Calculated properties

Calculations on B_Si–O_i in diamond cubic elemental silicon (charge -1, C1 but nearly Cs symmetry, local vibrational mode: the 5th highest of 5) with r2SCAN meta-GGA yield a Δω_harm (¹¹B→¹⁰B at defect B) of 23.1 1/cm.